First-principles data

PBEsol run on Ba₂Li₂HfS₅ (C2/m, No. 12) finished: bulk modulus B0 = 46 GPa
MACE-MPA-0 (machine-learned potential) run on Cu₂GeTe₃ (Cm, No. 8) finished: bulk modulus B0 = 42 GPa